Calculated properties

According to HISS, Si(P) in a sheet of P2WO8 (1 out of 6) (remark: doubtful) has an ionization potential (IP) of 11.83 eV.

According to PBEsol, the (110) surface of K2LaO6At [Fm-3m] (6.1 Å film) has an ionization potential (IP) of 5.56 eV.

According to HSE12s, a (101) slab of Ag2HgI4 [I-42m] (17.0 Å thick layer) has an ionization potential (IP) of 6.71 eV.

At the HSE06 level, a (100) slab of CsBi2F7 [Cmmm] (3.6 Å thick layer) shows an ionization potential (IP) of 7.63 eV.

According to SCAN, a sheet of Ge2SeTe (remark: doubtful) has an ionization potential (IP) of 4.29 eV.

At the r2SCAN+D3(BJ) level, a sheet of NiPSe3 [R-3] (N = 2 layers) (remark: not the ground state) shows an ionization potential (IP) of 5.22 eV.

According to LDA, a (110) slab of RbHgF2Br [P21/m] (15.6 Å thick layer) has an ionization potential (IP) of 6.67 eV.

At the PBEsol level, the (001) surface of CrAsSe [P213] (9.0 Å film) shows an ionization potential (IP) of 4.82 eV.

According to optB88-vdW, a sheet of Bi3SbGa2Te9 [Cm] (N = 2 layers) (remark: doubtful) has an ionization potential (IP) of 5.07 eV.

According to TASK, neutral Se(Br) in a sheet of PtSe2Br2 (20-atom supercell) (remark: doubtful) has an ionization potential (IP) of 6.10 eV.

According to LDA, S(Se) (site 1 of 3) in a sheet of W2Se3Te (8.33% S substitution) (remark: doubtful) has an ionization potential (IP) of 5.32 eV.

At the HSE06 level, a (10-11) slab of MgCu2Se2 [R-3m] (10.0 Å thick layer) shows an ionization potential (IP) of 5.48 eV.

At the HSE06 level, a sheet of CdBr2 shows an ionization potential (IP) of 8.11 eV.

At the TASK level, a sheet of Re2S3Se [P-1] (N = 2 layers) shows an ionization potential (IP) of 5.77 eV.

At the HSE06 level, a (010) slab of Ag2HgGeSSe3 [Cm] (4.1 Å thick layer) shows an ionization potential (IP) of 6.41 eV.

At the HLE16 level, a sheet of plumboselite (Pb3SeO5) (N = 2 layers) shows an ionization potential (IP) of 6.33 eV.

At the r2SCAN+rVV10 level, the (11-20) surface of ZnPbF6 [R-3] (13.1 Å film) shows an ionization potential (IP) of 9.55 eV.

At the r2SCAN level, a (11-20) slab of MgLa2SnO6 [R-3] (11.4 Å thick layer) shows an ionization potential (IP) of 6.21 eV.

At the vdW-DF3-opt2 level, a (100) slab of Ga5P4As [I-4m2] (7.8 Å thick layer) shows an ionization potential (IP) of 5.40 eV.

According to r2SCAN, the (010) surface of RbVCl6 [C2/m] (17.2 Å film) has an ionization potential (IP) of 7.51 eV.

At the HSEsol level, a (10-10) slab of LiGaPb2O6 [P-31m] (18.7 Å thick layer) shows an ionization potential (IP) of 7.45 eV.

At the LDA level, a (11-20) slab of CaHgO2 [R-3m] (7.1 Å thick layer) shows an ionization potential (IP) of 4.79 eV.

At the HSE06+D3 level, a sheet of GaAlSeS [P-3m1] (N = 4 layers) shows an ionization potential (IP) of 6.52 eV.

According to r2SCAN, a (001) slab of Tl2ZnF4 [I4/mmm] (6.9 Å thick layer) has an ionization potential (IP) of 6.32 eV.